Computed values

Compound & System & Functional & Remark & Result \\
\hline
elementary step cyclo[C(CHCH₃)CHCHCHCHCH]* + O* -> cyclo[C(CHCH₂)CHCHCHCHCH]* + OH* on the Mo(111) surface & - & r2SCAN+rVV10//rev-vdW-DF2 & not checked against measurements & reaction energy (each species adsorbed separately) 0.20 eV \\
H-capped silicon (100)-(2×1) surface, one H on each atom of the dimers & reaction Si-H* + Hf(MeCp)2Me2 → Si-Hf(MeCp)2Me* + CH4 (Hf(MeCp)2Me2 = dimethylbis(methylcyclopentadienyl)hafnium), 1.18 nm² cell & HSE06-D3(BJ)//r2SCAN+rVV10 & not checked against measurements & reaction energy (from the separated reactants to the adsorbed products) -1.63 eV; reaction energy (from the separated reactants to the separated products) -1.41 eV; desorption energy of the gaseous product 0.22 eV \\